[PBE0-D3(BJ)//ωB97X-D3(BJ)] gas-phase dissociative electron attachment e⁻ + RuMe4 → RuMe3⁻ + CH3 (remark: not checked against measurements): thermochemical threshold energy at 0 K = 1.83 eV
[RPBE//rev-vdW-DF2] SiF adsorbed on Si-terminated C54-TiSi2(111) precovered with 17.6 Si per nm², 1.36 nm² cell (remark: the same calculation in rev-vdW-DF2 missed its lab check on clean surfaces; the surface itself rearranges; the layer rearranges into a lower form than its reference; the layer has a lower arrangement that the search missed; the search may have missed a lower arrangement of the layer): formation energy (against HF(g), SiH4(g) and H2(g)) = -1.19 eV
[harmonic transition-state theory on optB88-vdW//rev-vdW-DF2] the reaction CNH2* → CNH* + H* on Co(0001) (remark: the same calculation in rev-vdW-DF2 missed its lab check on barriers): log10 of the forward rate constant in s⁻¹ (200 °C) = 0.8, log10 of the forward rate constant in s⁻¹ (300 °C) = 2.8, log10 of the forward rate constant in s⁻¹ (400 °C) = 4.2, log10 of the backward rate constant in s⁻¹ (300 °C, per site at unit coverages) = 2.9
[rev-vdW-DF2//r2SCAN+rVV10] amorphous Si3N4 with 4.3 NH2 and 4.3 NH per nm², reaction N-H* + Ru(tmm)(CO)3 → N-Ru(CO)3(tmm·H)* (Ru(tmm)(CO)3 = tricarbonyl(trimethylenemethane)ruthenium) at a full inhibitor layer of 2,2,6,6-tetramethyl-3,5-heptanedione (enol) (bound by Hthd + NH2* → C11H19O2* + NH3; 1.7 per nm²), less one molecule per cell,, 1.16 nm² cell (remark: not checked against measurements; its edge-sharing tetrahedra may be unusually reactive; one patch of a glass that a learned potential made; the reference layer relaxed to a lower form; the slab has a lower form): reaction energy (from the separated reactants to the adsorbed products) = 0.05 eV
[CCSD(T)//ωB97X-D3(BJ)] gas-phase negative ion formation via e⁻ + HfOBr2 → HfBr2⁻ + O (remark: not checked against measurements): thermochemical threshold energy at 0 K = 5.89 eV
[r²SCAN] CdTe (space group #216), (111) CTB, rotation twin (remark: not checked against measurements): fault energy = 4.6 mJ/m², fault energy before relaxation = 4.7 mJ/m²
[HSE06-D3(BJ)//r2SCAN+rVV10] non-crystalline Al2O3 with 7.2 surface OH groups per square nanometer, reaction [C5H7O2]* + Mo(NMe2)4 → NMe2* + [C5H7O2]Mo(NMe2)3* (Mo(NMe2)4 = tetrakis(dimethylamido)molybdenum) at a full inhibitor layer of acetylacetone (enol) (bound by Hacac + OH* → C5H7O2* + H2O; 3.6 per nm²), A = 1.11 nm² per cell (remark: not checked against measurements; in the adsorbed product the ligand only bridges to the surface; one patch of a glass that a learned potential made; the slab has a lower form): reaction energy (from the separated reactants to the adsorbed products) = 1.82 eV
[scalar-relativistic LDA] isolated system of one neutral beryllium atom and one neutral germanium atom, lowest state found, E(AB) − E(A) − E(B) (remark: not checked against measurements): interaction energy (0.35 Å apart) = 733.5 eV, interaction energy (0.4 Å apart) = 533.5 eV, interaction energy (0.45 Å apart) = 395.0 eV, interaction energy (0.5 Å apart) = 294.0 eV, interaction energy (0.6 Å apart) = 165.5 eV, interaction energy (0.7 Å apart) = 97.16 eV
[r2SCAN with HSE06 band edges] beta-MoSi2, Ag interstitial (remark: a charge may not be stable; a lower state may be missing; a further charge may be stable; this method missed its lab check): highest stable charge = 1 e, lowest stable charge = -1 e
[r2SCAN+rVV10] one CH4 molecule on free-standing pristine hexagonal bilayer SiO2, at the transition state for passing through: harmonic wavenumber of the guest with the sheet held still (highest mode) = 3417 cm-1, harmonic wavenumber of the guest with the sheet held still (2nd highest mode) = 3323 cm-1, harmonic wavenumber of the guest with the sheet held still (3rd highest mode) = 3291 cm-1, harmonic wavenumber of the guest with the sheet held still (4th highest mode) = 3109 cm-1, harmonic wavenumber of the guest with the sheet held still (5th highest mode) = 1604 cm-1, harmonic wavenumber of the guest with the sheet held still (6th highest mode) = 1574 cm-1
[PBE0-D3(BJ) on r2SCAN+rVV10 geometries] BPSG (Si28B6P4O75 model, Si:B:P = 14:3:2), reaction B-O + H2 → B-H + H-O of one molecule with one B-O bond, for one 1.37 Å B–O bond chosen for a low-energy transition state, attacked B bonded to 3 O, leaving O bonded to 1 B and 1 Si with a bond angle of 129° (remark: the glass is a bond-switching model; the highest of 2 saddles): theoretical gap of the cell at Γ (at the transition state) = 7.68 eV
[optB86b-vdW on r2SCAN geometries] Mo (space group #229), Fe substitutional (remark: not checked against measurements): solution energy (against bulk Fe) = 0.61 eV
[HSE06 ΔSCF on r2SCAN geometries] cubic In2O3, O self-interstitial, charge +2, atom: In with 5 O at 2.06 to 2.20 Å, 4.3 Å from the defect (remark: such values missed their lab check, which had only other elements): core-level In 3d binding-energy shift (relative to the same site in the perfect crystal) = 0.95 eV, core-level In 3d binding-energy shift (relative to the mean over In's sites in the perfect crystal) = 0.97 eV
[r2SCAN+rVV10] Al(NMe2)3 adsorbed on TiN(111), with a full layer of NH in the places of the next N, coverage 1.08 per nm², intact (remark: an idealized termination): net Bader charge on the adsorbate = 0.16 e, work function change on adsorption = 1.04 eV
[rev-vdW-DF2] (111)-oriented silicon with hydrogen surface termination outside the reaction site, band of the bend of SiH bonded to three Si (2 modes per cell) at the reacting site after the step PH3(g) → PH2* + H* (at two neighbouring top atoms (bare Si and bare Si)), in-plane cell area of 1.2 nm² (remark: the product may have lower forms): harmonic wavenumber (intensity-weighted mean) = 603 cm-1
[LAK on r2SCAN geometries] a-InGaZnO4 obtained at a quenching rate of 3 K ps⁻¹, O atom (bonded to 2 Ga and 1 Zn; 3.11 Å from the defect) at interstitial H (charge -1; as a hydroxyl; nearest metals Ga at 2.4 Å, Zn at 2.5 Å, Ga at 2.5 Å, Zn at 2.7 Å and Zn at 2.8 Å) (remark: such values missed their lab check; a learned potential made the glass; it may ionize in a larger cell; metals trap two of the electrons, and in HSE06 such forms are almost never as stable as charge +1; includes a lasting rearrangement of the glass): quadrupole coupling C_Q of ¹⁷O = 4.69 MHz
[r2SCAN-D4//ωB97X-D3(BJ)] dissociation of an isolated BH2Br molecule into BH2 and Br⁻ upon capture of a free electron (remark: not checked against measurements): thermochemical threshold energy at 0 K = 1.17 eV
[ωB97M-V//ωB97X-D3(BJ)] gas-phase dissociative electron attachment e⁻ + SnH(NMe2)2 → SnH(NMe2)⁻ + NMe2 (remark: not checked against measurements): thermochemical threshold energy at 0 K = 0.37 eV
[LDA] rocksalt MgO/BeO (110) superlattice, stress-free P21 phase, 4 cation planes alternating with 2, pseudocubic frame with a ≤ b (remark: not checked against measurements): mean polar displacement of Mg along a = 0.000 Å, mean polar displacement of Mg along b = 0.000 Å, mean polar displacement of Mg along c = 0.160 Å, ionic polarization from formal charges = 47.1 μC/cm²
[DD-PBE0 + transition-state theory with r2SCAN prefactors] an O vacancy in amorphous In-Ga-Zn oxide (In:Ga:Zn = 3:2:1), 174-atom sample no. 4 (remark: a learned potential made the glass; not checked against measurements; corrected for the glass's own relaxation; a lower path may be missing): activation energy of the defect's diffusivity (charge +2, 100 to 400 °C) = 1.60 eV, log10 of the diffusivity's Arrhenius prefactor in cm²/s (charge +2, 100 to 400 °C) = -1.1
[r²SCAN] amorphous indium gallium zinc oxide with an atomic ratio of In:Ga:Zn = 1:4:1, Ga atom (bonded to 6 O; 2.51 Å from the defect) at interstitial H (charge +1; as a hydroxyl; nearest metals Ga at 2.4 Å, Ga at 2.5 Å, Ga at 2.6 Å, Ga at 2.6 Å and In at 2.7 Å) (remark: such values missed their lab check; a learned potential made the glass): quadrupole coupling C_Q of ⁷¹Ga = -11.9 MHz, field-gradient asymmetry η = 0.64
[harmonic transition-state theory on rev-vdW-DF2] CH3CH2CH2C(ads) → CH3CH2CHC(ads) + H(ads) on IrAl(110) with mixed Al/Ir termination (remark: this method missed its lab check on barriers): log10 of the forward rate constant in s⁻¹ (200 °C) = 6.4, log10 of the forward rate constant in s⁻¹ (300 °C) = 7.5, log10 of the forward rate constant in s⁻¹ (400 °C) = 8.2, log10 of the backward rate constant in s⁻¹ (300 °C, per site at unit coverages) = 4.8
[DLPNO-CCSD(T)/CBS//B3LYP-D4 plus ωB97M-V/SMD solvation with no outer waters] aqueous equilibrium [HfF5(H2O)2]⁻ + F⁻ ⇌ [HfF6]²⁻ + 2 H2O (remark: the same calculation in ωB97M-V/SMD missed its lab check; the method's mean absolute error on like measurements is 9.5 log units): log10 of the binding constant at 25 °C = 21.7
[harmonic transition-state theory on rev-vdW-DF2] surface reaction ScCl3* + AlCl2* ⟶ AlCl3* + ScCl2* on the Al/Sc-terminated Al3Sc(111) slab (remark: this method missed its lab check on barriers; the barrier may be too low, as DFT didn't follow the whole path): log10 of the forward rate constant in s⁻¹ (200 °C, per site at unit coverages) = 3.8, log10 of the forward rate constant in s⁻¹ (300 °C, per site at unit coverages) = 5.5, log10 of the forward rate constant in s⁻¹ (400 °C, per site at unit coverages) = 6.7, log10 of the backward rate constant in s⁻¹ (300 °C, per site at unit coverages) = 13.1
[transition-state theory on HSE06-D3(BJ)//r2SCAN+rVV10] wurtzite CoO(0001) with 5.7 bridging OH per nm² (a model of native cobalt oxide), reaction [C6H6N]* + Hf(NMe2)4 → NMe2* + [C6H6N]Hf(NMe2)3 (Hf(NMe2)4 = tetrakis(dimethylamido)hafnium) at a full inhibitor layer of aniline (bound by aniline + OH* → C6H6N* + H2O; 3.6 per nm²), less one molecule per cell,, 10 Pa gas pressure, 1.40 nm² cell (remark: not checked against measurements; a higher saddle may lie on the way; from a constrained structure, not a true saddle; in the adsorbed product the ligand only bridges to the surface; the products lie above the transition state; the top may be a constrained point on the way into the layer; with estimated vibrations): log10 of the net rate per site in s⁻¹, ignoring competing reactions (150 °C) = 0.1, log10 of the net rate per site in s⁻¹, ignoring competing reactions (250 °C) = 0.3, log10 of the net rate per site in s⁻¹, ignoring competing reactions (350 °C) = 0.0
[ωB97M-V//ωB97X-D3(BJ)] gas-phase dissociation PhOMe⁺ → OPh + CH3⁺, parent molecule: anisole (remark: not checked against measurements): dissociation energy at 0 K = 4.40 eV
[HSE] FeTaP (space group #62), DFT-r2SCAN optimised structure, b_0 < a_0 < c_0: ballistic conductance per area (across the (001) plane) = 0.193 ×10¹⁵ S/m², ballistic conductance per area (across the (100) plane) = 0.162 ×10¹⁵ S/m², ballistic conductance per area (across the (010) plane) = 0.232 ×10¹⁵ S/m², ballistic conductance per area (across the (110) plane) = 0.212 ×10¹⁵ S/m², ballistic conductance per area (across the (101) plane) = 0.184 ×10¹⁵ S/m², ballistic conductance per area (across the (011) plane) = 0.226 ×10¹⁵ S/m²
[r²SCAN] amorphous indium gallium zinc oxide with an atomic ratio of In:Ga:Zn = 3:1:1, In atom (bonded to 6 O; 3.99 Å from the defect) at an O vacancy holding one H (charge +1; as H on metal; the missing O was bonded to 3 In; nearest metals In at 2.1 Å, In at 2.1 Å, In at 2.1 Å, Ga at 3.5 Å and In at 3.8 Å) (remark: such values missed their lab check, which had only other elements; a learned potential made the glass): quadrupole coupling C_Q of ¹¹⁵In = -209 MHz, field-gradient asymmetry η = 0.85
[harmonic transition-state theory on r2SCAN+rVV10//rev-vdW-DF2] WO2Cl2* dissociation to WOCl2* + O* at the (110) surface of tungsten (remark: the same calculation in rev-vdW-DF2 missed its lab check on barriers; a pose with a barely broken bond is lower; the saddle has no imaginary mode on a rigid slab; it probably has a faster way to split; further bonds break past the saddle): log10 of the forward rate constant in s⁻¹ (200 °C) = 10.5, log10 of the forward rate constant in s⁻¹ (300 °C) = 11.0, log10 of the forward rate constant in s⁻¹ (400 °C) = 11.3
[HSE06-D3(BJ)//r2SCAN+rVV10] hydroxylated bixbyite Y2O3(111), with 3.1 bridging OH per nm², reaction O-H* + MoO2Cl2 → O-MoO2Cl* + HCl (first ligand exchange), 1.94 nm² cell (remark: not checked against measurements): adsorption energy before reaction (negative if bound) = -3.11 eV, reaction energy (from the separated reactants to the separated products) = -1.33 eV, reaction energy (from the separated reactants to the separated products, at the best site found) = -1.65 eV, reaction energy (from the separated reactants to the adsorbed products, before desorption) = -1.78 eV, desorption energy of the gaseous product = 0.45 eV
[ωB97M-V/C-PCM//B3LYP-D4] aqueous cleavage of the Si-N bond of SiH2(NH2)-NHSiH3 (a cluster model of hydrogen-rich nitride or polysilazane) by F⁻, 3 additional explicit waters, etchant concentration 1 mol/L, associative mechanism, alternative to the lowest-energy path located (remark: this method missed its lab check; rough, as a constrained structure stands in for a saddle; ωB97M-V's Si-N barriers are far below those from measured etch rates): Gibbs energy barrier at 25 °C (largest rise from the reactants or any minimum reached first) = 70.7 kJ/mol
[ωB97M-V/SMD//B3LYP-D4] acid hydrolysis of the Si–N bond in the silicon nitride cluster model Si(NH2)(OH)2-NH2 by H3O⁺ in aqueous solution, associative pathway, 3 additional explicit waters, etchant concentration 1 mol/L (remark: this method missed its lab check; in ωB97M-V/SMD it lies below a neighboring minimum, so is no barrier from that side): Gibbs energy of the second transition state relative to the separated reactants (H transfer, 25 °C) = -7.3 kJ/mol, Gibbs energy of the third transition state relative to the separated reactants (2 H transfers, 25 °C) = -3.2 kJ/mol